First-principles data

| Compound | Symmetry | System | Method | Remark | Result |
|---|---|---|---|---|---|
| interstitial O in a non-crystalline In-Ga-Zn mixed oxide (In:Ga:Zn = 1:3:6 by moles of metal) | - | where at net charge 0 the defect is a peroxide dumbbell, its two O ends bound to Zn at 1.96/1.98 Å and 2.01/2.07 Å respectively | r²SCAN | a learned potential made the glass; not checked against measurements, and a related check on crystals missed; one site in one model; includes a lasting rearrangement of the glass | trap level E_t − E_v (2-/0) 0.57 eV |
| hexagonal Co | No. 194 | step running along [1-210] that results from misorientation towards (10-10) on the (10-11) surface, monolayer-high step on the unreconstructed (40-43) vicinal surface, 17.0 Å wide terraces with closely spaced top two planes, edge termination second lowest in PBEsol energy, with 6-fold coordinated Co as its least coordinated atom | r2SCAN+rVV10 on rescaled PBEsol geometries | this method missed its lab check; a single point with large forces left, so relaxing it would change the energy; depends on the convention for the terraces' area, here their perpendicular projection | step energy per repeat unit along the edge 416 meV; step line energy 168.9 meV/Å |
| the reaction Sc(Me-amd)3* → Sc(Me-amd)2* + Me-amd* on Al/Sc-terminated Al3Sc(111) precovered with 3.4 C2H5 per nm² | - | 2.03 nm² cell, Me-amd: N,N'-dimethylacetamidinate | optB88-vdW//rev-vdW-DF2 | the same calculation in rev-vdW-DF2 missed its lab check on clean surfaces' barriers; the saddle has no imaginary mode on a rigid slab | forward barrier E_a,fwd, referenced to the adsorbed reactant 0.54 eV; apparent activation energy relative to the gas-phase reactant -1.31 eV; transition-state energy relative to that on the clean surface, both referenced to the gas phase 1.30 eV |
| Al at the coincidence-site interface formed by Ir(111) and wurtzite-type AlN(000-1) with N termination | - | most open Ir site, solute density 1/0.77 nm⁻², coincidence cell 4:3, twist 30°, ε(AlN) = 1%, 1% | r²SCAN | not checked against measurements; an idealized interface, with no sites tried inside the AlN | solute segregation energy, referenced to a substitutional site in bulk Ir (negative values favour segregation) -0.70 eV |
| a-In-Ga-O (cation ratio In:Ga = 1:5) | - | Ga atom (bonded to 4 O at 1.81 to 1.94 Å), quenched structure 7, no defects | LAK on r2SCAN geometries | such values missed their lab check; a learned potential made the glass | gallium-71 quadrupolar coupling C_Q 16.7 MHz |
| polar orthorhombic HfO₂ (space group Pca2_1) with 12.5% of the cations replaced by Al and 6.25% by W | - | stress-free, Hf₂₆Al₄W₂O₆₄ SQS supercell, one configuration | LDA | not checked against measurements | a-axis lattice constant 5.164 Å; b-axis lattice parameter 4.919 Å; c 4.960 Å |
| zinc blende GaAs | No. 216 | substitutional Br impurity at the As site, in the q = +2 charge state | PBEsol (partly with r2SCAN force constants) + T-matrix | not checked against measurements; the defect's scattering is probably a little low; a charged defect's resonance can depend on the cell's size | frequency of the lowest phonon-scattering resonance, sharp or broad, determined from scattering phase shifts 2.9 THz |
| hydroxylated α-Al2O3(0001), with 15.3 bridging OH per nm² | - | V atom (in C6H14O3V; bonded to 3 O, and to O of the surface) of the adsorbed product of the step O-H* + VO(OiPr)3 → O-VO(OiPr)2* + iPrOH, coverage 0.73 per nm² | r2SCAN on r2SCAN+rVV10 geometries | the product may have lower forms; less sure, as electrons probably drifted into a level that the hole pulls down | atoms-in-molecules (AIM) charge on V with the core vacancy present and its charge counted 1.88 e; core-hole-induced increase in the adsorbate's Bader electron count (overestimates CT) 0.53 |